First-principles data

SrCdSSe [R3m] was studied in PET-OMat-S+D3(BJ) (machine-learned potential), where its isotropic shear modulus μ (Hill approximation) equals 22.37 GPa, its modulus of elasticity (Hill average) equals 59.49 GPa, its elastic stiffness coefficient c<sub>11</sub> equals 88.62 GPa, its elastic stiffness coefficient c<sub>12</sub> equals 49.22 GPa, its elastic stiffness coefficient c<sub>13</sub> equals 41.32 GPa and its elastic stiffness coefficient c<sub>33</sub> equals 83.91 GPa.
tetragonal La<sub>2</sub>PtAg [P4/mmm, tetragonal] (at the lattice parameters of Y<sub>2</sub>PtAg) was studied in DFT-PBEsol, where its DOS within ~0.2 eV of E<sub>F</sub> equals 0.938 states/eV per atom, its Fermi velocity averaged over the Fermi surface equals 4.352 10⁵ m/s, its intraband plasma frequency ω<sub>p</sub> (isotropic average) equals 5.925 eV, its bare in-plane plasma frequency ω<sub>p</sub>,ab equals 6.207 eV, its Drude ħω_p (c-axis component) equals 5.317 eV and its orientation-averaged ρλ product equals 7.926 10⁻¹⁶ Ω m².